Compound & Space group & System & Functional & Remark & Result \\
\hline
lone Co adatom on stepped Ru(0001) at the B step (triangular microfacet) & - & - & r2SCAN+rVV10 & this method missed its lab check on metal adatoms; the program warned about an electronic state; the slab's magnetism may be an artefact & adatom binding energy at the foot of the step, relative to the free atom (negative if bound) -4.638 eV \\
GeO$_{2}$/Ge(001) interface with a nearby oxygen vacancy & - & d = 2.7 Å from interface 1 into a-GeO$_{2}$, local coordination 2 × Ge & HISS & one site in one model; a metastable level in HSE06; includes a wider rearrangement of the stack; the carrier is trapped on other atoms nearby; its rebonding leaves an atom further out short of a bond; not converged with the cell's size; a charge may be bound only by the small cell; the same calculation in HSE06 missed its lab check & Fermi energy relative to the Ge VBM at which charge states -1 and -2 are equally stable 0.51 eV \\
amorphous In-Ga mixed oxide with a molar In-to-Ga ratio of 1:5 & - & Ga atom (bonded to 4 O at 1.81 to 1.93 Å), pristine structure from quench run 3 & HSE06 on r2SCAN geometries & such values missed their lab check; a learned potential made the glass & ⁷¹Ga quadrupolar coupling constant C_Q -24.9 MHz \\
3C-CSi & F$\bar{4}$3m & Li$_{Si}$ defect, defect charge -1, spin moment 2 μ$_{B}$, concentration 1·10²⁰ cm⁻³, neglecting scattering by free electrons and holes & r2SCAN + T-matrix and Boltzmann transport & this method missed its lab check on dopants that give free carriers; leaves out scattering by the defect's spin or reorientation; rough, as its electronic state depends on the k-points & mean inverse phonon lifetime at 2 THz from the defect mass difference alone 0.036 ns⁻¹; mean inverse phonon lifetime at 3 THz from the defect mass difference alone 0.18 ns⁻¹; mean inverse phonon lifetime at 4 THz from the defect mass difference alone 0.58 ns⁻¹; mean inverse phonon lifetime at 6 THz from the defect mass difference alone 2.9 ns⁻¹; mean inverse phonon lifetime at 8 THz from the defect mass difference alone 10 ns⁻¹; mean inverse phonon lifetime at 12 THz from the defect mass difference alone 72 ns⁻¹ \\
SiO2 on the polar faces of Al0.25Ga0.75N & - & N dangling bond (backed by two Ga and one Al) (charge -1; 1.0 Å into the Al0.25Ga0.75N from the interface at the N face (000-1) of Al0.25Ga0.75N; nearest its centre are N at 0.0 Å, Al at 1.8 Å and Ga at 1.8 Å) in a stack & PBEsol on HSE06 geometries & atoms' shifts narrowly missed their lab check; one small model of the interface & initial-state contribution to the defect-induced N 1s binding-energy shift of an atom 0.0 Å from the defect's center -2.18 eV; initial-state contribution to the defect-induced Al 2p binding-energy shift of an atom 1.8 Å from the defect's center -1.06 eV; change in Ga 2p binding energy on introducing the defect (initial-state model, 2-atom average at 1.8 Å from the defect centre) -0.98 eV; initial-state contribution to the defect-induced Ga 2p binding-energy shift of an atom 2.9 Å from the defect's center -0.56 eV; defect-induced initial-state N 1s binding-energy shift for one atom 3.0 Å from the defect center (lower-valued of 2 site types at that distance) -0.68 eV; initial-state N 1s core-level shift (CLS) in binding energy due to the defect for a single atom at 3.0 Å from its centre (higher in value of 2 inequivalent sites there) -0.62 eV \\
O_i near the SiO$_{2}$/GaN interfaces (polar faces of GaN) & - & 0.1 Å from interface 1 on the GaN side, Ga-polar GaN(0001)/SiO$_{2}$, bound to 2 Si in the 0 charge state and 2 Ga in the -2 state & HSE06 & one site in one model; shallow levels aren't counted; the defect moves or rebonds away from this site & stable charge state at the VBM of GaN 0.00 e; equilibrium charge state with E$_{F}$ at the conduction band edge of GaN -2 e \\
Ta at the coincidence interface of Cu(111) with two sheets of graphene & - & interfacial area of 0.66 nm² per solute, 12:13 surface-cell matching, rotated 16.1°, strains of -1.5% and -1.5% applied to the graphene & rev-vdW-DF2 & the same calculation in r2SCAN missed its lab check; an idealized interface, with no sites tried inside the graphene & W$_{sep}$(with solute) − W$_{sep}$(clean) per solute atom (Rice-Wang, solute on the graphene fracture surface) 5.45 eV \\
amorphous In-Ga-Zn-O (In:Ga:Zn = 10:1:1) & - & O atom (bonded to 3 In and 1 Ga; 3.11 Å from the defect) at interstitial H (charge -1; as a hydroxyl; nearest metals In at 2.5 Å, In at 2.6 Å, In at 2.7 Å, In at 2.7 Å and In at 3.0 Å) & r2SCAN & not checked against measurements; a learned potential made the glass; it may ionize in a larger cell; metals trap two of the electrons, and in HSE06 such forms are almost never as stable as charge +1; includes a lasting rearrangement of the glass; without the cell's charged background, about 0.2 eV higher per unit of positive charge; with the core hole its sign may differ & initial-state chemical shift of the O 1s binding energy from its mean in the defect-free film 0.47 eV; defect-induced initial-state shift in the O 1s binding energy of the same atom -0.06 eV \\
Si$_{3}$H$_{8}$* → SiH$_{3}$SiHSiH$_{3}$* + H* on the Ni-terminated (100) surface of δ-Ni$_{2}$Si (b < a < c setting) with 2.9 CH$_{2}$CHCH$_{2}$/nm² preadsorbed & - & supercell area of 1.05 nm² & rev-vdW-DF2 & this method missed its lab check on clean surfaces' barriers; the layer rearranges into a higher form than its reference, and a lower one may exist; an adsorbate has partly split; an adsorbed state may be short-lived & reverse E$_{a}$ relative to isolated adsorbed products 0.36 eV \\
HfO$_{2}$ & Pca2$_{1}$ & Si$_{Hf}$–Si$_{Hf}$ center, charge -2, C1 symmetry, local vibrational mode: the 5th highest of 7 & r2SCAN & its lab check passed, but had no case like this; may lie within the host's longitudinal optical band & harmonic frequency shift Δω of the defect with a ³⁰Si–³⁰Si pair relative to ²⁸Si–²⁸Si -2.5 1/cm; ¹⁶O → ¹⁸O isotope shift of the harmonic frequency for a nearby O atom -5.7 1/cm \\
rutile SnO2 & P42/mnm & N on O's site, net spin 1 μB at charge 0 and 0 μB at charge -1 & HISS & such values missed their lab check & ΔE$_{rel}$ at q = 0, initial geometry q = -1 1.12 eV; HR factor, q = 0, starting at the q = -1 geometry 28; ħω_eff, charge state q = 0, along the 0/-1 configuration coordinate 34 meV; ΔE$_{rel}$ at q = -1, initial geometry q = 0 1.11 eV; HR factor, q = -1, starting at the q = 0 geometry 27; ħω_eff, charge state q = -1, along the 0/-1 configuration coordinate 36 meV \\
ZrSi2 & Cmcm & Pt migration by the vacancy mechanism, on Si's site, paired with a vacancy of Si, axes c < a < b & r2SCAN & - & Bader charge on Pt in the most stable configuration -1.32 e; local magnetic moment on Pt in the most stable configuration 0 Bohr magnetons; relaxation volume in the lowest-energy state -2.7 Å³; d$_{min}$(Pt-Si) in the lowest-energy configuration 2.53 angstrom; d$_{min}$(Pt-Zr) in the lowest-energy configuration 2.87 angstrom \\
wurtzite GaN & - & In$_{Ga}$–V$_{Ga}$ center, charge 0, spin 3/2, about Cs symmetry, nucleus: Ga with 4 N at 1.93 to 1.94 Å, 1.94 Å from the atom with the most spin & HSE06 & the isotropic part lacks core polarization & isotropic hyperfine parameter a(⁶⁹Ga) -32.2 MHz; axial hyperfine coupling constant b of ⁶⁹Ga (with A∥ = a + 2b) 1.10 MHz \\
ferroelectric o-phase (Pca21) HfO$_{2}$ (001) layer between two grounded W (110) contacts & - & 8 cation planes thick, bcc W strained to fit the film, abrupt single-domain model, polarization counted from cubic fluorite, with 1 O removed for each outermost cation at its top interface, polarized toward the top interface & r2SCAN+rVV10 & the same calculation in HSE06 missed its lab check & n-type SBH (polarization away from the interface) 1.64 eV; Φ$_{n}$ (P pointing toward the interface) 0.69 eV; Schottky barrier for holes Φ$_{Bp}$ (P away from the contact) 3.28 eV; hole barrier height for polarization directed toward the interface 4.23 eV \\
fluorinated α-Al$_{2}$O$_{3}$(0001) (15.3 bridging F nm⁻²) & - & recoil ejection of O from the surface, O held by 4 O-Al bonds to the surface, 2.07 Å below the outermost atom, knocked at 25° to the outward normal with a random open azimuth, 20.51 eV recoil, single trajectory, 1.37 nm² slab cell, 0 K & r2SCAN molecular dynamics & - & potential energy change ΔV at 67.84 fs along the trajectory 16.79 eV; potential energy change ΔV at 85.84 fs along the trajectory 16.46 eV; potential energy change ΔV at 103.58 fs along the trajectory 15.67 eV \\
wurtzite AlN & P63mc & Hf on Al's site next to Mg on Al's site, charge -1, spin 1/2, about Cs symmetry, nucleus: N with 4 Al at 1.87 to 1.91 Å, 3.66 Å from the atom with the most spin, mean of 2 alike & DD-PBE0 on HSE06 geometries & - & ¹⁴N isotropic hyperfine coupling constant 15.2 MHz; nitrogen-14 anisotropic hyperfine parameter (A∥ − a)/2 1.00 MHz; quadrupolar coupling constant C$_{Q}$ for nitrogen-14 -0.13 MHz; integrated spin magnetization in the atom's Voronoi volume 0.037 electrons \\
PbZr$_{0.5}$Ti$_{0.5}$O$_{3}$(001) thin-film capacitor (polar tetragonal P4mm phase) with Rh-terminated RhAl(001) electrodes at zero bias (short circuit) & - & 17 cation planes thick, ending in PbO, ordered alloy, CsCl-type RhAl strained to fit the film, abrupt single-domain model & LDA on r2SCAN+rVV10 geometries & not checked against measurements; the electrode is strained by up to 5.2% & out-of-plane electric field in the film (negative when opposite to the polarization) -1.4 MV/cm \\
a Ge dangling bond (backed by two Si and one Ge) near the interface of SiO2 on relaxed Si0.5Ge0.5(001) & - & 0.5 Å into the Si0.5Ge0.5 from interface 2, total charge +1, reaction: Ge-H + H in a bond of the channel → bare Ge + H2 & r2SCAN + harmonic transition-state theory & one path at one site in one model; only H's modes are counted; no tunnelling; the same calculation in HSE06 missed its lab check & ratio of reverse rate constants for H and D, k$_{r}$(H)/k$_{r}$(D), at 125 °C 3.8; ratio of reverse rate constants for H and D, k$_{r}$(H)/k$_{r}$(D), at 400 °C 2.6 \\
reaction Ru(dmbd)(CO)3(g) + Al(CH3)3(g) → RuAl(s) + 9/4 CHCCCH(g) + 3 CO(g) + 29/4 H2(g) & - & dmbd: 2,3-dimethylbutadiene & r2SCAN+rVV10//rev-vdW-DF2 & this method missed its lab check, putting depositions too far uphill & electronic energy of reaction 14.88 eV; reaction Gibbs energy at 200 °C with all gaseous species at partial pressures of 1 bar 6.63 eV; reaction Gibbs energy at 300 °C with all gaseous species at partial pressures of 1 bar 5.26 eV; reaction Gibbs energy at 400 °C with all gaseous species at partial pressures of 1 bar 3.87 eV \\
rhombohedral perovskite AlLaO$_{3}$ & - & Ag$_{Al}$ defect & r2SCAN with HSE06 band edges & - & zero-phonon line energy E$_{ZPL}$ for capture of an electron by the defect with charge 0 2.69 eV; reorganization energy for electron capture by the q = 0 defect 1.01 eV; ⟨ħω⟩ (e⁻ capture, initial q = 0) 77 meV; Huang–Rhys factor S (lower bound, electron capture, q = 0) 13.2; classical activation energy for non-radiative electron capture by a centre of charge 0 0.70 eV; full width at half maximum of the emission band at 300 K for electron capture at charge 0 0.69 eV \\
amorphous In-Ga mixed oxide with a molar In-to-Ga ratio of 2:1 & - & O atom (bonded to 2 In and 1 Ga; 3.68 Å from the defect) at interstitial H (charge +1; as a hydroxyl; nearest metals In at 2.4 Å, In at 2.4 Å, In at 3.0 Å, Ga at 3.1 Å and Ga at 3.1 Å) & r2SCAN & not checked against measurements; a learned potential made the glass; without the cell's charged background, about 0.2 eV higher per unit of positive charge; with the core hole its sign may differ & initial-state chemical shift of the O 1s binding energy from its mean in the defect-free film 0.59 eV; defect-induced initial-state shift in the O 1s binding energy of the same atom 0.16 eV \\
Sn cluster of 5 atoms on the Si(111) surface, each top Si site bearing a single CH$_{3}$ & - & lowest total energy among the structures sampled, no cluster-surface reaction & rev-vdW-DF2 & the same calculation in r2SCAN+rVV10 missed its lab check & E$_{b}$ = [n E$_{adatom}$/slab − E$_{cluster}$/slab − (n − 1) E$_{slab}$]/n 2.19 eV; dissociation energy for loss of one atom as an isolated adatom 2.76 eV; energy required to break up into separate 3- and 2-atom clusters on the surface 3.89 eV \\
H interstitial in an amorphous Sn-Zn mixed oxide (Sn:Zn = 2:1 by moles of metal) & - & H sitting 1.73 Å from the Sn it is bonded to, first O neighbour of H at 2.49 Å, defect in the -1 charge state & r2SCAN & a learned potential made the glass; this method's wavenumbers just missed their lab check & wavenumber of the stiffest harmonic H mode 1816 1/cm; q$_{Bader}$(H) -0.34 e \\
the reactant complex of the gas-phase ligand exchange Ta(CH3)3Cl2 + SiH3N(CH3)2 → Ta(N(CH3)2)(CH3)2Cl2 + SiH3CH3 & - & singlet & ωB97X-D3(BJ) & - & relative entropy at 298 K and 1 bar (vs. separated reactants) -211.1 J/(mol K); Hirshfeld charge of the first reactant fragment -0.13 e \\
amorphous In-Ga-Zn-O (In:Ga:Zn = 1:2:1) & - & O atom (bonded to 2 In and 1 Ga; 3.31 Å from the defect) at interstitial H (charge +1; as a hydroxyl; nearest metals In at 2.6 Å, Zn at 2.7 Å, In at 2.8 Å, Zn at 2.9 Å and In at 3.0 Å) & r2SCAN & such values missed their lab check; a learned potential made the glass & ¹⁷O C_Q 5.48 MHz; EFG asymmetry parameter η 0.59 \\
Al$_{3}$Ti & I4/mmm & vacancy-assisted Sb migration, Al-site species + V_Al pair, chemical-potential range cut off by elemental precipitation or spontaneous vacancies, stability against other compounds not imposed & RPBE on r2SCAN geometries & the same calculation in r2SCAN missed its lab check; an upper bound; diffusion in real samples may be far faster & Q with thermal equilibrium vacancies (Ti-rich limit) 2.32 eV; Q with thermal equilibrium vacancies (Al-rich limit) 2.83 eV \\
the aqueous cleavage of the Si-H bond of Si(OH)-H on an edge of a ten-atom cage cut from silicon and capped with H, as on a (100) face (a cluster model of silicon) by HF with H3O⁺ & - & 3 further explicit waters, etchant at 1 mol/L, its parts already together, associative path & ωB97M-V/SMD//B3LYP-D4 & this method missed its lab check; the change with temperature is unreliable & Δ‡G at 80 °C (greatest increase from the reactants or any preceding local minimum) 83.2 kJ/mol; per-bond log10 TST rate (rate in s⁻¹) for 1 M preassociated etchant at T = 80 °C 0.6 \\
the gas-phase protolysis TiCl4 + PH3 → Ti(PH2)Cl3 + HCl & - & - & transition-state theory with Eckart tunneling on CCSD(T)//ωB97X-D3(BJ) & the same calculation in ωB97M-V missed its lab check on rates; its basis overbinds saddles with such heavy atoms, so the barrier is probably too low & log10 of the bimolecular rate constant in cm³/(molecule·s) at 100 °C (high-pressure limit) -35.0; log10 of the bimolecular rate constant in cm³/(molecule·s) at 200 °C (high-pressure limit) -30.3; log10 of the bimolecular rate constant in cm³/(molecule·s) at 300 °C (high-pressure limit) -27.1; log10 of the bimolecular rate constant in cm³/(molecule·s) at 400 °C (high-pressure limit) -24.9 \\
beta-Ga$_{2}$O$_{3}$ & C2/m & Al$_{Ga}$–Ca$_{Ga}$ center, charge +1, spin 1, on the Ga site with 6 O at a mean 2.00 Å and the Ga site with 6 O at a mean 2.00 Å, about C1 symmetry, nucleus: Ga with 6 O at 1.93 to 2.07 Å, 2.07 Å from the atom with the most spin & r2SCAN on HSE06 geometries & the isotropic part lacks core polarization; in a test radical the isotropic part was over 25% off the all-electron value & isotropic hyperfine parameter a(⁶⁹Ga) -22.1 MHz; axial hyperfine coupling constant b of ⁶⁹Ga (with A∥ = a + 2b) -0.30 MHz \\
ZnEt2 adsorbed on hydroxylated tetragonal SrTiO3(001), SrO-ended, with 3.3 OH that bridge two Sr and 3.3 lattice OH per nm² & - & coverage 0.83 × 10¹⁴ cm⁻², molecular state & RPBE-D3//r2SCAN+rVV10 & not checked against measurements; the real surface's reconstruction is left out; the surface is metastable, as it has a lower form; a bond of the surface opens & binding energy to the surface (negative if bound) -1.23 eV \\
MoOCl$_{3}$* dissociation to MoOCl$_{2}$* + Cl* on O/Mo(110) with 10.7 O atoms/nm² & - & supercell area of 1.12 nm² & RPBE//rev-vdW-DF2 & the layer has a lower arrangement that the search missed; the layer rearranges into a higher form than its reference, and a lower one may exist & transition-state energy referenced to the vapour-phase reactant -0.60 eV; ΔE$_{TS}$ relative to the clean surface (gas-phase reference for both) 2.40 eV \\
Al$_{3}$Ni$_{2}$ & P$\bar{3}$m1 & vacancy-assisted Pd migration, Al-site substitutional–vacancy pair, vacancy also on the Al site & RPBE on r2SCAN geometries & the same calculation in r2SCAN missed its lab check & activation energy of diffusion at a fixed vacancy concentration 0.79 eV \\